{"compound": "CrN", "space_group": "P63/mmc", "system": "(11-20) surface, 6.6 Å film", "method": "DFT-LDA", "density of states within about 0.2 eV of the Fermi level [states/eV per atom]": 0.855, "spin polarisation near the Fermi level [%]": -3.78, "largest spin moment on one atom [μB]": 0.672}
{"compound": "melilite-type Ba₂CuGe₂O₇", "system": "(100)-oriented surface, thickness t = 4.2 Å", "method": "HISS", "calculated band gap [eV]": 4.35}
{"compound": "W₄Ge₃Si₅", "space_group": "Amm2", "method": "PET-OMat-S (machine-learned potential)", "formation energy [eV/atom]": -0.15}
{"compound": "Ca3Ga5", "space_group": "P21/m", "system": "Ge substituting for Ga (site 1 of 3), 1 in 20", "method": "r2SCAN+SOC", "remark": "doubtful: it includes the strain energy of another functional's geometry", "substitution energy [eV]": -0.33}
{"compound": "La3PdZn", "space_group": "C2/m", "system": "(110) surface, 10.4 Å film", "method": "r2SCAN meta-GGA", "density of states within about 0.2 eV of the Fermi level [states/eV per atom]": 0.870}
{"compound": "SeS (selenium monosulfide)", "space_group": "P2₁2₁2₁", "system": "chlorine atom occupying a selenium lattice site (ClSe) (site 2 of 2), substitution level 1/16", "method": "r2SCAN+D4", "remark": "doubtful: it includes the strain energy of another functional's geometry", "substitution energy [eV]": 0.30}
{"compound": "TiMo₃S₇Te", "space_group": "P3m1", "method": "rVV10", "lattice constant a [Å]": 3.265, "lattice constant c [Å]": 25.47}
{"compound": "CoPd₂Ni₅", "space_group": "Immm", "system": "(001)-oriented surface, thickness t = 7.5 Å", "method": "PBEsol+DMFT", "largest lasting moment of a d shell in the paramagnet [μB]": 1.316, "largest instantaneous moment of a d shell [μB]": 1.781, "mass enhancement of the quasiparticles": 2.971}
{"compound": "Zr₅Fe₂Pd", "space_group": "I4/mcm", "system": "molybdenum atom occupying an iron lattice site (MoFe), substitution level 1/8", "method": "MS-B86bl", "remark": "doubtful: it includes the strain energy of another functional's geometry", "substitution energy [eV]": 0.82}
{"compound": "α-sodium vanadium trioxide", "method": "PBEsol+DMFT", "largest lasting moment of a d shell in the paramagnet [μB]": 0.051, "largest instantaneous moment of a d shell [μB]": 1.476}
{"compound": "CsAuNH3", "space_group": "C2/c", "system": "Ba substituting for Cs, 1 in 8", "method": "HSE06 hybrid DFT", "calculated gap between filled and empty levels [eV]": 0.000}
{"compound": "Ti₃Mo₃Al₂", "space_group": "R32", "system": "(101̄0)-oriented surface, thickness t = 6.1 Å", "method": "HISS", "remark": "doubtful: it includes the strain energy of another functional's geometry", "surface energy [J/m2]": 2.50}
{"compound": "LaRhPtAl2", "space_group": "P4/nmm", "method": "MS-B86bl", "density of states within about 0.4 eV of the Fermi level [states/eV per atom]": 0.562}
{"compound": "Y₂Cu₇Al", "space_group": "P4̄m2", "system": "lithium atom occupying a copper lattice site (LiCu) (site 2 of 5), substitution level 1/28", "method": "r2SCAN meta-GGA", "density of states within about 0.4 eV of the Fermi level [states/eV per atom]": 0.497}
{"compound": "CsGeBiBr6", "space_group": "P312", "method": "PET-MAD-S 1.6 (machine-learned potential)", "bulk modulus [GPa]": 15}
{"compound": "LaZn3Al", "space_group": "I4mm", "method": "SevenNet-l3i5 (machine-learned potential)", "remark": "without LO-TO splitting", "highest zone-center phonon [cm-1]": 263}